Q: What does r2SCAN+SOC give for a 2D slab of MoReSe4 (uniaxially strained by +1% along a shortest lattice vector, transverse dimensions unchanged)?
A: The calculated E_gap is 0.00 eV.

Q: What does GW (G0W0@r2SCAN) give for C4H10F4GeS2 (P21/c) (pressurized to 1.5 GPa)?
A: The calculated E_gap is 7.69 eV.

Q: What does HSE06 give for CaMnSb2 (P4/nmm)?
A: The calculated E_gap is 0.00 eV.

Task: estimate the PBEsol result for Ga4BPAs4 (Imm2).
Answer: calculated E_gap 0.15 eV

Task: estimate the PBEsol result for NpAsS (P4/nmm) (+0.5% (001) biaxial strain).
Answer: calculated E_gap 0.00 eV

Q: What does LDA give for GaAlNBi (Pmn21) (+2.4% biaxial strain in the (010) plane)?
A: The calculated E_gap is 0.00 eV.

Task: estimate the PBEsol result for Sn2Zn5Se2Te5 (R3m).
Answer: calculated E_gap 0.00 eV

Q: What does HSE06 give for Li2BeSiTe4 (P1) (+1.5% (001) biaxial strain)?
A: The calculated E_gap is 1.25 eV.

Q: What does r2SCAN give for Ba2NiPtO6 (P3m1)?
A: The calculated E_gap is 1.00 eV.

Task: estimate the r2SCAN+SOC result for Sr2HgPBi (P21/m) (remark: doubtful: the gap is so narrow that the bands may be crossed or inverted).
Answer: calculated E_gap 0.03 eV

Q: What does LDA give for NiPd2Fe (P4/mmm) (+1% biaxial strain in the (001) plane)?
A: The calculated E_gap is 0.00 eV.

Q: What does CAM-B3LYP give for PbBiPO6 (P312) (at the lattice parameters of BaBiPO6)?
A: The calculated E_gap is 5.18 eV.